Compound & Space group & System & Method & Surface energy σ [J/m²] \\
\hline
Ba2Zn2PAsO & Cm, no. 8 & (010) face, 8.1 Å slab & SevenNet-l3i5 (machine-learned potential) & 0.54 \\